DFT results

| formula | space group | method | result |
|---|---|---|---|
| HfMgN₂ | R3̄m | PBEsol, fully quasi-harmonic | mean linear thermal expansion coefficient at 300 K (full QHA, PBEsol) 9.4 10⁻⁶/K |
| Ti₂BN | Cmcm | PBEsol, fully quasi-harmonic | mean linear thermal expansion coefficient at 300 K (full QHA, PBEsol) 6.0 10⁻⁶/K |
| Al₃VB₄ | R3̄m | PBEsol, fully quasi-harmonic | mean linear thermal expansion coefficient at 300 K (full QHA, PBEsol) 12.5 10⁻⁶/K |
| Cd₃PdLi₄ | I4/mmm | DFT (PBEsol) | mean linear thermal expansion coefficient at 300 K (full QHA, PBEsol) 56.1 10⁻⁶/K; PBEsol thermal expansion mode cancellation ratio −α_neg/α_pos at 300 K 0.0 %; PBEsol product Bα_L² of the 0 K bulk modulus and the squared mean linear expansivity at 300 K 59.4 J/(m³ K²) |
| AlNdCaO₄ | I4mm | PBEsol, fully quasi-harmonic | mean linear thermal expansion coefficient at 300 K (full QHA, PBEsol) 12.7 10⁻⁶/K |
| InCdAg₅Pd | P4/mmm | DFT (PBEsol) | mean linear thermal expansion coefficient at 300 K (full QHA, PBEsol) 21.1 10⁻⁶/K; PBEsol thermal expansion mode cancellation ratio −α_neg/α_pos at 300 K 0.0 % |
| NdPrSb₂ | R3̄m | DFT (PBEsol) | mean linear thermal expansion coefficient at 300 K (full QHA, PBEsol) 10.8 10⁻⁶/K; proportion of the positive thermal expansion contribution cancelled by negative-Grüneisen phonons at 300 K in PBEsol 1 % |
| CaTaN2 | R-3m | DFT (PBEsol) | mean linear thermal expansion coefficient at 300 K (full QHA, PBEsol) 9.1 10⁻⁶/K; PBEsol thermal expansion mode cancellation ratio −α_neg/α_pos at 300 K 0.0 % |
| half-Heusler FeTaSb | F4̄3m | PBEsol, fully quasi-harmonic | mean linear thermal expansion coefficient at 300 K (full QHA, PBEsol) 6.5 10⁻⁶/K |
| Nb₄TaBa₂O₉ | P4/mmm | DFT (PBEsol) | mean linear thermal expansion coefficient at 300 K (full QHA, PBEsol) 6.7 10⁻⁶/K; PBEsol thermal expansion mode cancellation ratio −α_neg/α_pos at 300 K 1 %; PBEsol thermal pressure coefficient between 300 and 1000 K 4.29 MPa/K |
| Pb₃AlZr₅ | P6₃/mcm | DFT (PBEsol) | mean linear thermal expansion coefficient at 300 K (full QHA, PBEsol) 10.2 10⁻⁶/K; PBEsol thermal expansion mode cancellation ratio −α_neg/α_pos at 300 K 0.0 % |
| Mo₃P | I4̄2m | DFT (PBEsol) | mean linear thermal expansion coefficient at 300 K (full QHA, PBEsol) 6.5 10⁻⁶/K; PBEsol thermal expansion mode cancellation ratio −α_neg/α_pos at 300 K 0.0 % |